According to PET-MAD-S 1.6 (machine-learned potential), Bi2Al4O9 (space group Pbam) (+2% biaxial strain in the (001) plane, other dimensions held) has an E_strain of 7.565 meV atom⁻¹ and an average in-plane stress (tensile positive) of 4.848 GPa.
At the DFT (PBEsol) level, TiTaW₂Mo₄ (space group R3̄m, #166) (+1% biaxial strain in the (0001) plane, other dimensions held) shows a near-Fermi-level density of states (DOS, window half-width ≈ 0.2 eV) of 0.626 states/eV per atom, an E_strain of 5.258 meV atom⁻¹ and an average in-plane stress (tensile positive) of 5.559 GPa.
According to DFT (PBE), MoNb₅N₆ (space group Cmmm, #65) has a near-Fermi-level density of states (DOS, window half-width ≈ 0.4 eV) of 0.511 states/eV per atom.
According to DFT (PBEsol), SrAl₂HfO₆ (space group Imm2, #44) has a crystallographic density Dx of 6.726 g/cm^3, a mean nearest-neighbour (NN) spacing of 1.954 angstrom, a cell parameter a of 5.311 angstrom, a lattice constant b of 7.422 angstrom, a lattice parameter c of 5.212 angstrom and an average nearest-neighbor distance at the 12-coordinate Sr site of 2.667 angstrom.
At the DFT (PBE) level, Ti6Ni16Ge7 (space group Fm-3m) shows a formation energy per atom of -0.49 eV per atom.
According to GFN1-xTB (tight binding), B5NP4 (space group Cm) has a bulk modulus B of 183 GPa.
At the PBE+D3(BJ) level, Nb₂PAsS₆ (space group Cm, #8) shows a near-Fermi-level density of states (DOS, window half-width ≈ 0.2 eV) of 0.401 states/eV per atom.
At the DFT (PBEsol) level, In₂Sc₃N₅ (space group C2/m, #12) shows an average volume per atom of 11.8 Å^3/atom.
At the DFT (PBE) level, B2 iron monoaluminide (remark: without LO-TO splitting) shows a highest Γ-point phonon frequency of 344 cm⁻¹.
At the hybrid DFT (HSE06) level, a sheet of moly disulfide (+1% biaxial strain in its plane) shows an ionization potential (IP) of 6.36 eV.
At the DFT-LDA level, sulvanite-type copper niobium sulfide (-1% uniaxial strain along [001]) shows a harmonic mean of the directional hole effective masses of 0.718 m₀, an E_strain of 0.662 meV atom⁻¹ and a uniaxial normal stress (compression negative) of -1.136 GPa.
At the DFT (PBEsol) level, Ni₄GeSi₃ (space group R3, #146) (-0.5% biaxial strain in the (0001) plane) shows an average volume per atom of 11.5 Å^3/atom.
According to hybrid DFT (HSE06), CuAu-I ordered InGaAs2 (space group P-4m2) (at 6 GPa) has a theoretical energy gap of 1.25 eV. In experiments on Ga0.5In0.5As (alloy), the band gap is 0.8 eV (polycrystal, 100 K, direct, n = 5e16 to 2.5e18 cm-3, photoconductivity).
At the DFT (PBEsol) level, HfTiN₂ (space group C2, #5) (-2.4% biaxial strain in the (001) plane) shows a cell parameter a of 5.228 angstrom, a lattice constant b of 9.055 angstrom, a lattice parameter c of 5.433 angstrom, a crystallographic density Dx of 10.41 g/cm^3, a mean nearest-neighbour (NN) spacing of 2.133 angstrom and a shortest center-to-vertex distance in the Hf coordination polyhedron of 2.159 angstrom.
According to DFT (PBE), RuWO₅ (space group I4mm, #107) has a near-Fermi-level density of states (DOS, window half-width ≈ 0.2 eV) of 0.520 states/eV per atom, a spin polarization P close to the Fermi level of -21.93 % and a largest single-site spin moment (m_max) of 0.747 Bohr magnetons.
At the DFT (PBE) level, cubic perovskite cesium strontium trifluoride (remark: doubtful) shows a lowest optical phonon frequency at Γ (imaginary shown as negative) of 68.68 cm⁻¹.
At the DFT (PBE) level, 8H-carborundum (+1.5% biaxial strain in the (0001) plane) shows a cell parameter a of 3.147 angstrom, a lattice parameter c of 20.22 angstrom, a crystallographic density Dx of 3.073 g/cm^3, a mean nearest-neighbour (NN) spacing of 1.905 angstrom, a shortest center-to-vertex distance in the C coordination polyhedron of 1.903 angstrom and a first-shell C bond distance (max.) of 1.922 angstrom. In the lab, unstrained SiC (8H, P63mc) shows a = 3.078, c = 20.108 Å. In the lab, unstrained SiC (phase not stated) shows a density of 3.2 g/cm³ (fiber).
At the GFN1-xTB (tight binding) level, InGa2P3 (space group I-4m2) (+0.75% biaxial strain in the (110) plane) shows an E_strain of 0.862 meV atom⁻¹ and an average in-plane stress (tensile positive) of 0.771 GPa.
At the DFT (r2SCAN) level, TaNb₂VO₁₀ (space group Pm, #6) shows a cell parameter a of 3.825 angstrom, a lattice constant b of 3.773 angstrom, a lattice parameter c of 12.85 angstrom, a crystallographic density Dx of 5.173 g/cm^3, a mean nearest-neighbour (NN) spacing of 1.862 angstrom and a β (conventional cell) of 91.42 degrees.
According to rigid-ion Morse (force field), MgZnO₂ (space group P3m1, #156) has a Hill-averaged shear modulus GH of 34.35 GPa, a Hill-averaged Young's modulus of 94.91 GPa and an energy relative to the Pmn21 phase of 1.08 meV atom⁻¹.
At the DFT (PBE) level, ErDy₄Mn₆In₁₈ (space group I4̄, #82) shows a formation energy per atom of -0.04 eV per atom.
At the DFT (PBEsol) level, Cu₈O₃S (space group P4̄2m, #111) (-2% uniaxial strain along [110]) shows an average volume per atom of 14.0 Å^3/atom.
At the SevenNet-l3i5 (machine-learned potential) level, CdGeH3F3 (space group Pmmm) shows a formation energy per atom of -0.89 eV per atom.
According to PBE+D3(BJ), SiPCl (space group Ima2, #46) has an effective mass of electrons of 0.70 m₀.
At the optB86b-vdW level, CoNiAl₂ (space group P4/mmm, #123) shows a near-Fermi-level density of states (DOS, window half-width ≈ 0.2 eV) of 0.493 states/eV per atom, an avg. Fermi velocity vF of 4.437 10⁵ m/s, a spin polarization P close to the Fermi level of 12.95 % and a largest single-site spin moment (m_max) of 0.497 Bohr magnetons.
At the PBE+D3(BJ) level, Br2Cl3F3 (space group Cm) shows a shortest center-to-vertex distance in the Br coordination polyhedron of 1.918 angstrom and a first-shell Br bond distance (max.) of 2.207 angstrom.
According to GFN1-xTB (tight binding), SnBi₂Se₄ (space group Cmme, #67) has a Hill-averaged shear modulus GH of 36.95 GPa, a Hill-averaged Young's modulus of 96.02 GPa, a maximum zone-centre phonon frequency ω_max of the modelled cell of 198.2 cm⁻¹, an energy difference ΔE with respect to the I4̄m2 ordered configuration of 16.32 meV atom⁻¹, a Poisson's ratio from the Hill-averaged bulk and shear moduli of 0.299 and a longitudinal wave velocity of the polycrystalline aggregate of 4.031 km s⁻¹.
At the PBEsol+D3(BJ) level, InGa3Se3S (space group P3m1) (at 1.5 GPa) shows a theoretical energy gap of 0.62 eV.
According to DFT (PBEsol), monoclinic NaOH (space group P21/m) (-1% biaxial strain in the (001) plane) (remark: without LO-TO splitting) has a highest Γ-point phonon frequency of 3674 cm⁻¹.
According to DFT (r2SCAN), PbSb2O6 (space group P-31m) (+1.6% biaxial strain in the (10-10) plane) has an effective mass of electrons of 0.40 m₀.
At the r²SCAN+rVV10 level, Ni₂As₂S₃Se₃ (space group R3, #146) (on the lattice of Ni2P2S3Se3) shows a near-Fermi-level density of states (DOS, window half-width ≈ 0.2 eV) of 0.711 states/eV per atom.
At the mBJ level, Sc₂AsPO₈ (space group I4̄m2, #119) (-0.75% biaxial strain in the (001) plane) shows a harmonic mean of the directional hole effective masses of 3.711 m₀.